Computed values

At the r2SCAN on HSE06 geometries level, the O_{i}–Si_{C} pair in 4H-SiC (4H host, S = 1/2 center on the quasi-cubic carbon lattice site, net charge +1, near-C1 geometry) (remark: this charge is never the stable one) shows a net spin on all the C atoms of 0.28 electrons, a net spin on all the O atoms of 0.08 electrons and a net spin on all the Si atoms of 0.64 electrons.

At the HSE06 level, an O atom (bonded to 1 Ge at 1.73 Å and 1 Hf at 2.00 Å with an angle of 171°; 3.7 Å from the defect's centre; 0.8 Å into the amorphous HfO2 from the interface) at a Ge dangling bond (backed by three Ge) (charge -1; 0.2 Å into the Ge from the interface) in a stack of HfO2/Ge(001) (remark: one small model of the interface) shows an intrinsic-atomic-orbital (IAO) charge of O (ground state) of -0.81 e.

At the r2SCAN+rVV10 level, the band of the antisymmetric deformation of CH3 bonded to Si (mixed with the antisymmetric deformation of CH3 bonded to N; 7 modes per cell) at the reacting site after the step SiMe3(NMe2) → SiMe3* + NMe2* on clean (-111) surface of ZrO2 in the monoclinic phase (supercell cross-section 1.3 nm²) (remark: such values missed their lab check in r2SCAN+rVV10; the product may have lower forms) shows a harmonic wavenumber of the band's lowest mode of 1427 cm-1, a harmonic wavenumber of the band's highest mode of 1455 cm-1, a harmonic wavenumber (as seen by a field normal to the surface) of 1449 cm-1 and a harmonic wavenumber (as seen by a field parallel to the surface) of 1444 cm-1.

At the transition-state theory on r2SCAN+rVV10 with PBEsol's prefactor level, a single Hf adatom at a B step (with a triangular microfacet) of Pt(111) (remark: this method missed its lab check on barriers; the adatom is metastable, as it's lower once it enters or rearranges the surface; the slab's magnetism may be an artefact) shows a rate per path of descending the step by a hop (25 °C) of 0.025 s⁻¹, a rate per path of descending the step by a hop (100 °C) of 15 s⁻¹, a rate per path of descending the step by a hop (250 °C) of 23000 s⁻¹ and a rate per path of descending the step by a hop (400 °C) of 1.3e+06 s⁻¹.